Crystal & Space group & System & Method & Result \\
\hline
Mn2Co3Si (manganese cobalt silicide) & P6_3/mmc & (11-20) face, slab: large & DFT (r2SCAN) & *H2O adsorption energy ΔE from r2SCAN -0.72 eV; *NH3 adsorption energy ΔE from r2SCAN -1.01 eV; r²SCAN relative adsorption energy ΔΔE_ads(H2O − NH3) 0.286 eV \\
monoclinic Nb6C5 & - & - & r2SCAN+rVV10 & total magnetic moment per atom 0.00 Bohr magnetons per atom \\
YPt2Zn9 intermetallic & I4_1/amd & (210) face & DFT (r2SCAN) & E_surf 1.15 J/m2 \\
Mg3TiNi2 intermetallic & Fd-3m & (311) face, ISPIN = 1 & DFT (r2SCAN) & E_surf 1.61 J/m2 \\
Ti11O18 (titanium oxide) & P1 & - & DFT (r2SCAN) & atomic volume 10.5 Å3/atom \\
SrWN3 (strontium tungsten nitride) & P2_1/c & - & hybrid DFT (HSE06) & theoretical energy band gap 2.21 eV \\
BaAgScTe3 (barium silver scandium telluride) & Cmcm & - & DFT (r2SCAN) & total magnetic moment per atom 0.00 Bohr magnetons per atom \\
ordered InAs0.75P0.25 & P-43m & point defect Ni_i & r2SCAN+rVV10, against HSE06's band edges & depth of the donor charge transition level from the CBM 0.13 eV; deepest defect transition level, from the nearer of the VBM and CBM 0.13 eV \\
Li3BS3 & Pnma & - & hybrid DFT (HSE06) & theoretical energy band gap 4.11 eV \\
La2CrN3 (lanthanum chromium nitride) & Immm & - & r2SCAN+rVV10 & atomic volume 15.2 Å3/atom \\
Lu3Fe4Ge4 (lutetium iron germanide) & Immm & - & DFT (r2SCAN) & total magnetic moment per atom 0.00 Bohr magnetons per atom \\
Mn5Co6Al & Cmmm & - & DFT (r2SCAN) & D_calc 7.95 g/cc; signed distance to the hull of all other phases (positive above) 50 meV atom⁻¹; E_coh per atom 4.20 eV per atom; N(E_F) 0.58 per eV per atom \\